## orthorhombic ZnSrBaAs2 in Cmc2_1
PET-OMat-S (machine-learned potential) results
bulk modulus: 38 GPa

## orthorhombic Fe2Sr3O5 in Immm, 2 GPa
r2SCAN results
longest distance from Fe to its first shell of neighbours: 1.971 Å
change in volume: -2.290 %

## CsSrAs in P4/nmm
HSEsol results
calculated band gap: 1.53 eV

## monoclinic Al4InSb4P in Cm
HSE06 results
remark: without LO-TO splitting
top optical phonon: 397 cm⁻¹